DFT results

At the SevenNet-0 (machine-learned potential) level, SrGa2B2N (space group I4/mmm) (remark: without LO-TO splitting) shows an ω_max(Γ) of 919 cm-1.
According to PBEsol, V4AgCuC2 (space group P-6m2) (remark: without LO-TO splitting) has an ω_max(Γ) of 740 cm-1.
According to PET-OMat-S (machine-learned potential), stannite BeCu2SnSe4 (space group I-42m) (remark: without LO-TO splitting) has an ω_max(Γ) of 472 cm-1.
At the PET-OMat-S+D3(BJ) (machine-learned potential) level, Ti4Ni4In2SbAs (space group I-4) (remark: without LO-TO splitting) shows an ω_max(Γ) of 294 cm-1.
According to HSE12s, CaInSeS (space group R3m) (lattice parameters set to CaYSeS values) (remark: without LO-TO splitting) has an ω_max(Γ) of 244 cm-1.
According to r2SCAN, Ga2NAs (space group P-4m2) (remark: without LO-TO splitting) has an ω_max(Γ) of 469 cm-1.
At the SevenNet-l3i5 (machine-learned potential) level, MgCd2S2Te (space group P3m1) (+4.5% (0001) biaxial strain) (remark: without LO-TO splitting) shows an ω_max(Γ) of 271 cm-1.
At the PET-OMat-S (machine-learned potential) level, CdAg2TiS4 (space group I-4) (remark: without LO-TO splitting) shows an ω_max(Γ) of 387 cm-1.
According to PBEsol, ZrSc2Pt3Pd3In3 (space group Imm2) (+2% (100) biaxial strain) (remark: without LO-TO splitting) has an ω_max(Γ) of 214 cm-1.
At the PBEsol level, Na4BrCl3 (space group Amm2) (on the lattice of Ag4BrCl3) (remark: without LO-TO splitting) shows an ω_max(Γ) of 286 cm-1.
At the r2SCAN level, Pb3GeSe4 (space group P4/mmm) (lattice parameters set to Pb3SnSe4 values) (remark: without LO-TO splitting) shows an ω_max(Γ) of 155 cm-1.
According to PBEsol, Cu5Pd (space group R32) (remark: without LO-TO splitting) has an ω_max(Γ) of 256 cm-1.
At the HSE06 level, TaTiSiC3 (space group P3m1) (remark: without LO-TO splitting) shows an ω_max(Γ) of 742 cm-1.
Experimentally, KTaO3 (cubic perovskite, Pm-3m) has a highest zone-centre phonon of 838 cm⁻¹ (232 K, infrared reflectance). At the r2SCAN level, potassium tantalate (space group R-3) (remark: without LO-TO splitting) shows an ω_max(Γ) of 791 cm-1.
According to HSE06, CrB-type niobium monoboride (space group Cmcm) (-1.6% (001) biaxial strain) (remark: without LO-TO splitting) has an ω_max(Γ) of 607 cm-1.
According to r2SCAN, TiTaSi (space group P4/nmm) (remark: without LO-TO splitting) has an ω_max(Γ) of 388 cm-1.